Simulation summary

Calculations on neutral germanium on the tin site (site 2 of 2) in ordered Sn₀.₇₅Ge₀.₂₅O₂ [No. 71] (24-atom supercell, elemental reference states) with PBE+D3 yield a formation energy of 0.58 eV. Calculations on a neutral carbon vacancy defect in ZrTaC₂ [No. 166] (28-atom supercell, elemental reference states) with PBE (remark: doubtful: it includes the strain energy of another functional's geometry) yield a formation energy of 0.85 eV. With r2SCAN+D3(BJ), we obtain for neutral hydrogen in an interstitial position in ordered Sb₂Se₁.₅Te₁.₅ [No. 2] (30-atom supercell, elemental reference states) (remark: doubtful) a formation energy of 1.00 eV. Calculations on neutral phosphorus on the arsenic site (site 8 of 8) in As₄P [No. 8] (P-rich case, periodic cell with 30 atoms) with PBE (remark: doubtful: it includes the strain energy of another functional's geometry) yield a formation energy of 0.04 eV. Calculations on neutral sulfur on the selenium site (site 1 of 7) in ordered AlSe₀.₈₇₅S₀.₁₂₅ [No. 8] (32-atom supercell, elemental reference states) with MACE-MPA-0+D3(BJ) (machine-learned potential) yield a formation energy of -0.40 eV. With PBEsol, we obtain for a neutral aluminum vacancy defect (site 1 of 2) in Al₃Sn [No. 139] (Al-rich case, periodic cell with 32 atoms) a formation energy of -0.04 eV. With PBE+D3(BJ), we obtain for a neutral Te vacancy (next to 3 W) in TaW3S6Te2 [P3m1] (36-atom cell, from the pure elements) a formation energy of 1.54 eV. Calculations on a neutral P vacancy in cristobalite-type BPO4 [I-4] (30-atom cell, from the pure elements) with MACE-MPA-0 (machine-learned potential) yield a formation energy of 12.01 eV. With PBEsol, we obtain for a neutral S vacancy (site 3 of 3) in Sn3PtS7Se [R3m] (24-atom cell, from the pure elements) a formation energy of 1.92 eV. Calculations on a neutral nitrogen vacancy defect (next to 1 Al and 3 Ga) in GaAlNP [No. 156] (36-atom supercell, elemental reference states) with LDA (remark: doubtful: it includes the strain energy of another functional's geometry) yield a formation energy of 3.59 eV. Calculations on a neutral tungsten vacancy defect in orthorhombic tungsten hemicarbide (W-rich case, periodic cell with 24 atoms) with PET-OMAD-S (machine-learned potential) yield a formation energy of 2.30 eV. Calculations on neutral scandium on the ruthenium site in ScRu [No. 166] (in-plane strain: +2% biaxial, plane: (111), cell size: 32 atoms, μ_Sc at the Sc-rich limit) with PBEsol yield a formation energy of -0.75 eV. Calculations on neutral sulfur on the selenium site (site 1 of 5) in Cd₃Hg₃SSe₅ [No. 156] (36-atom supercell, elemental reference states) with r2SCAN yield a formation energy of 0.05 eV. Calculations on a neutral Mo-on-Ta antisite in TaWMoN3 [R3] (24-atom cell, from the pure elements) with PBEsol yield a formation energy of 1.61 eV. Calculations on a neutral selenium vacancy defect in pyrite-type zinc diselenide (Zn-rich case, periodic cell with 24 atoms) with PBEsol yield a formation energy of 0.39 eV. With rSCAN, we obtain for a neutral tin vacancy defect in ordered Sn₀.₁₂₅Ge₀.₁₂₅Si₀.₇₅ [No. 160] (32-atom supercell, elemental reference states) (remark: doubtful: it includes the strain energy of another functional's geometry) a formation energy of 3.36 eV. Calculations on a neutral O vacancy in Cs6AuCuO2 [P-6m2] (30-atom cell, from the pure elements) with PBEsol yield a formation energy of 3.47 eV. With PBE, we obtain for a neutral zinc vacancy defect (next to 2 Ti, 2 V and 8 Zn) in TiVZn₆ [No. 123] (32-atom supercell, elemental reference states) (remark: doubtful) a formation energy of 1.70 eV. With SevenNet-0 (machine-learned potential), we obtain for a neutral manganese vacancy defect in MnFePd₃Ni₃ [No. 115] (32-atom supercell, elemental reference states) a formation energy of 1.04 eV. With MACE-MPA-0 (machine-learned potential), we obtain for a neutral monovacancy (site 3 of 4) in elemental silicon [No. 12] (48-atom supercell, elemental reference states) a formation energy of 2.28 eV. With PBEsol, we obtain for a neutral Nb vacancy in TaNb2N3 [P-6m2] (24-atom cell, from the pure elements) a formation energy of 4.13 eV. Calculations on a neutral strontium vacancy defect in distrontium titanate [No. 71] (35-atom supercell at -0.75% equibiaxial strain parallel to (100), pure elements as reservoirs) with r2SCAN yield a formation energy of 8.99 eV. Calculations on a neutral silicon vacancy defect (site 1 of 3) in Lu₂Si₄TaNbO₁₆ [No. 115] (24-atom supercell, elemental reference states) with PBE yield a formation energy of 10.45 eV. Calculations on a neutral N vacancy (site 2 of 8) in SiGe5N8 [Cc] (28-atom cell, from the pure elements) with LDA (remark: doubtful: it includes the strain energy of another functional's geometry) yield a formation energy of 4.33 eV. Calculations on neutral oxygen in an interstitial position in YInN₂ [No. 166] (28-atom supercell, elemental reference states) with MACE-MPA-0 (machine-learned potential) yield a formation energy of -0.16 eV. With PBEsol, we obtain for a neutral S vacancy (site 3 of 3) in Zn5S3Se2 [Cm] (30-atom cell, from the pure elements) a formation energy of 3.71 eV. With MACE-MPA-0 (machine-learned potential), we obtain for a neutral silicon vacancy defect (site 7 of 15) in ordered Ge₀.₀₆₂₅Si₀.₉₃₇₅ [No. 8] (Si-rich case, periodic cell with 48 atoms) a formation energy of 2.20 eV. Calculations on neutral fluorine in an interstitial position in tetragonal germanium(IV) oxide (Ge-rich case, periodic cell with 24 atoms) with PBE yield a formation energy of 3.21 eV. With PBE+D3(BJ), we obtain for neutral rhenium on the molybdenum site (site 1 of 2) in WMo₂ReS₈ [No. 25] (24-atom supercell, elemental reference states) a formation energy of 1.58 eV. Calculations on a neutral Al vacancy (next to 11 Al and 1 Cu) in CuAl7 [Cmmm] (32-atom cell, Cu-rich) with PBE yield a formation energy of 0.58 eV. Calculations on neutral indium on the phosphorus site in ordered InAs₀.₅P₀.₅ [No. 115] (32-atom supercell, elemental reference states) with PET-OMat-S (machine-learned potential) yield a formation energy of 2.03 eV. Calculations on a neutral tellurium vacancy defect (next to 3 Mo) in TaMoTe₄ [No. 187] (24-atom supercell, elemental reference states) with rev-vdW-DF2 yield a formation energy of 3.12 eV.